Computed values

overlayer of OH on Si-terminated NiSi2(111), lateral cell area: 1.15 nm² by r2SCAN+rVV10//rev-vdW-DF2 (remark: not checked against measurements; the surface itself rearranges; may be far too high, as forms that rebuild the surface were set aside) -> mean formation energy per adsorbate (13.0 per nm², against H2O(g) and H2(g)) -1.10 eV, mean formation energy per adsorbate (15.6 per nm², against H2O(g) and H2(g)) -0.98 eV
CH3CH(CH2)CH3* on Al-terminated θ-CuAl2(001), lateral cell area: 1.46 nm² by optB88-vdW//rev-vdW-DF2 (remark: not checked against measurements) -> mean formation energy per adsorbate (0.7 per nm², against CH4(g) and H2(g)) 1.86 eV, mean formation energy per adsorbate (1.4 per nm², against CH4(g) and H2(g)) 1.81 eV, mean formation energy per adsorbate (2.7 per nm², against CH4(g) and H2(g)) 1.75 eV
Cl adatom overlayer on Co(0001), lateral cell area: 0.85 nm² by RPBE//rev-vdW-DF2 (remark: not checked against measurements) -> mean formation energy per adsorbate (9.4 per nm², against Cl2(g)) -1.51 eV, mean formation energy per adsorbate (10.6 per nm², against Cl2(g)) -1.30 eV, mean formation energy per adsorbate (14.1 per nm², against Cl2(g)) -0.53 eV
atomic Ti adlayer on Al-terminated Al3Ti(110), lateral cell area: 1.4 nm² by RPBE//rev-vdW-DF2 (remark: not checked against measurements; lies above a mixture of thinner and denser layers in rev-vdW-DF2) -> mean formation energy per adsorbate (5.7 per nm², against Ti(s)) 0.40 eV, mean formation energy per adsorbate (8.6 per nm², against Ti(s)) 0.31 eV
P adatom overlayer on Mo(110), lateral cell area: 1.12 nm² by optB88-vdW//rev-vdW-DF2 -> mean formation energy per adsorbate (0.9 per nm², against PH3(g) and H2(g)) -2.38 eV, mean formation energy per adsorbate (2.7 per nm², against PH3(g) and H2(g)) -2.44 eV, mean formation energy per adsorbate (5.3 per nm², against PH3(g) and H2(g)) -2.15 eV, mean formation energy per adsorbate (8.0 per nm², against PH3(g) and H2(g)) -1.90 eV, mean formation energy per adsorbate (10.7 per nm², against PH3(g) and H2(g)) -1.61 eV, mean formation energy per adsorbate (12.5 per nm², against PH3(g) and H2(g)) -1.43 eV
adlayer of acac on Al-terminated RuAl(100), 1.61 nm² cell, acac: acetylacetonate by optB88-vdW//rev-vdW-DF2 (remark: not checked against measurements) -> mean formation energy per adsorbate (0.6 per nm², against CH4(g), H2O(g) and H2(g)) 2.50 eV, mean formation energy per adsorbate (2.5 per nm², against CH4(g), H2O(g) and H2(g)) 2.37 eV, mean formation energy per adsorbate (3.1 per nm², against CH4(g), H2O(g) and H2(g)) 2.46 eV, mean formation energy per adsorbate (3.7 per nm², against CH4(g), H2O(g) and H2(g)) 2.78 eV, mean formation energy per adsorbate (5.0 per nm², against CH4(g), H2O(g) and H2(g)) 3.50 eV
adlayer of iPr-amd on Al/Co-terminated CoAl(110), 1.6 nm² cell, iPr-amd: N,N'-diisopropylacetamidinate by RPBE//rev-vdW-DF2 (remark: not checked against measurements; the program warned about an electronic state) -> mean formation energy per adsorbate (0.6 per nm², against CH4(g), NH3(g) and H2(g)) 8.87 eV
an adlayer of OH on Co/Si-terminated CoSi2(110), 1.21 nm² cell by r2SCAN+rVV10//rev-vdW-DF2 (remark: not checked against measurements) -> mean formation energy per adsorbate (0.8 per nm², against H2O(g) and H2(g)) -1.12 eV, mean formation energy per adsorbate (3.3 per nm², against H2O(g) and H2(g)) -1.14 eV, mean formation energy per adsorbate (8.2 per nm², against H2O(g) and H2(g)) -1.09 eV, mean formation energy per adsorbate (13.2 per nm², against H2O(g) and H2(g)) -1.01 eV
an adlayer of atomic F on Si-terminated TaSi2(10-12), 1.53 nm² cell by RPBE//rev-vdW-DF2 (remark: not checked against measurements; the surface itself rearranges; at best metastable in rev-vdW-DF2; lies above a mixture of thinner and denser layers in rev-vdW-DF2) -> mean formation energy per adsorbate (13.8 per nm², against F2(g)) -3.51 eV
Si-terminated IrSi(011) bearing a CH3C adlayer (axes b < a < c), lateral cell area: 1.57 nm² by RPBE//rev-vdW-DF2 (remark: not checked against measurements) -> mean formation energy per adsorbate (0.6 per nm², against CH4(g) and H2(g)) 2.69 eV, mean formation energy per adsorbate (2.5 per nm², against CH4(g) and H2(g)) 2.88 eV
homoepitaxial Ru adatom layer on Ru(0001), lateral cell area: 1.02 nm² by r2SCAN+rVV10//rev-vdW-DF2 (remark: not checked against measurements) -> mean formation energy per adsorbate (1.0 per nm², against Ru(s)) 1.37 eV, mean formation energy per adsorbate (15.7 per nm², against Ru(s)) 0.01 eV
an adlayer of CHC on Rh(211), 1.07 nm² cell by optB88-vdW//rev-vdW-DF2 -> mean formation energy per adsorbate (0.9 per nm², against CH4(g) and H2(g)) 1.61 eV, mean formation energy per adsorbate (2.8 per nm², against CH4(g) and H2(g)) 1.65 eV, mean formation energy per adsorbate (3.7 per nm², against CH4(g) and H2(g)) 1.84 eV, mean formation energy per adsorbate (4.7 per nm², against CH4(g) and H2(g)) 2.02 eV, mean formation energy per adsorbate (5.6 per nm², against CH4(g) and H2(g)) 2.15 eV, mean formation energy per adsorbate (6.6 per nm², against CH4(g) and H2(g)) 2.31 eV
atomic O adlayer on the Ni/Si-terminated NiSi(010) surface (b < a < c), lateral cell area: 1.16 nm² by optB88-vdW//rev-vdW-DF2 (remark: not checked against measurements) -> mean formation energy per adsorbate (0.9 per nm², against O2(g)) -3.74 eV, mean formation energy per adsorbate (3.5 per nm², against O2(g)) -3.75 eV
CH3C(ads) layer on ZrSi2(021) (Si-term., c < a < b), lateral cell area: 0.92 nm² by optB88-vdW//rev-vdW-DF2 (remark: not checked against measurements; lies above a mixture of thinner and denser layers in rev-vdW-DF2) -> mean formation energy per adsorbate (7.6 per nm², against CH4(g) and H2(g)) 2.09 eV
homoepitaxial Ni adatom layer on Ni(111), lateral cell area: 0.85 nm² by rev-vdW-DF2 (remark: not checked against measurements) -> mean formation energy per adsorbate (1.2 per nm², against Ni(s)) 1.17 eV, mean formation energy per adsorbate (18.9 per nm², against Ni(s)) 0.01 eV
Si-terminated PtSi(011) bearing a CH adlayer (axes b < a < c), lateral cell area: 1.58 nm² by r2SCAN+rVV10//rev-vdW-DF2 (remark: not checked against measurements; may be too high, as it was run without spin) -> mean formation energy per adsorbate (0.6 per nm², against CH4(g) and H2(g)) 2.08 eV